DFT results

1. otherwise H-covered Si(110), band of the rock of GeH3 bonded to Si (mixed with the motion of the slab's own bonds; 2 modes per cell) at the reacting site after the step GeH4(g) → GeH3* + H* (at two bonded surface atoms (bare Si and bare Si)), 1.3 nm² cell: r²SCAN+rVV10 (remark: not checked against measurements; the product may have lower forms) out-of-plane IR intensity per cell 1.2 km/mol
2. amorphous InGaZnO4 with a surface OH density of 6.9 nm⁻², band of the rock of CH3 bonded to C (mixed with the C-C stretch of CH3 bonded to C; the 3rd highest in wavenumber of 3 such; 2 modes per cell) at the reacting site after the step O-AlMe(OiPr)* + H2O → O-Al(OH)(OiPr)* + CH4 (earlier: AlMe2(OiPr) monomer binds at O-H and loses Me as CH4), cell covering 1.2 square nanometres: rev-vdW-DF2 (remark: not checked against measurements; one small patch, and a learned potential made the glass; the product may have lower forms) out-of-plane IR intensity per cell 1.4 km/mol
3. α-cristobalite SiO2(101) with a single-silanol density of 4.9 nm⁻², band of the O-H stretch of hydrogen-bonded OH bonded to Si (one mode per cell) at the reacting site before the step O-HfCl3* + HCOOH → O-HfCl2(O2CH)* + HCl (earlier: HfCl4 binds at O-H and loses Cl as HCl), cell covering 1.6 square nanometres: PBEsol (remark: not checked against measurements; rough, from few k-points) integrated IR absorption intensity per cell, summed over both in-plane polarisations 790 km/mol
4. β-Si3N4(0001) with 6.0 NH2/nm² and 6.0 NH/nm², band of the symmetric N-H stretch of NH2 bonded to Si (one mode per cell) at the reacting site before the step N-H* + N-Hf(NH2)3* → (N)2Hf(NH2)2* + NH3 (earlier: HfCl4 binds at N-H and loses Cl as HCl, then NH3 replaces the grafted group's Cl with NH2, releasing HCl (three times)), cell covering 1.5 square nanometres: PBEsol (remark: not checked against measurements; rough, from few k-points) integrated IR absorption intensity per cell, summed over both in-plane polarisations 62 km/mol
5. hydroxylated (0001) surface of α-Al2O3 at a bridging OH coverage of 15.3 nm⁻², band of the symmetric C-H stretch of CH3 bonded to Si (3 modes per cell) at the reacting site before the step O-SiMe3* + TiCl4 → O-TiCl3* + SiMe3Cl (earlier: SiMe3(NMe2) binds at O-H and loses NMe2 as HNMe2), cell covering 1.4 square nanometres: rev-vdW-DF2 (remark: not checked against measurements) out-of-plane IR intensity per cell 2.0 km/mol
6. bare Ru(0001), band of the antisymmetric C-H stretch of CH3 bonded to Ru and Si (2 modes per cell) at the reacting site before the step SiMe3* → SiMe2* + Me* (earlier: SiMe3(NMe2) dissociates at its bond to NMe2), 1.0 nm² cell: PBEsol (remark: not checked against measurements) out-of-plane IR intensity per cell 0.0 km/mol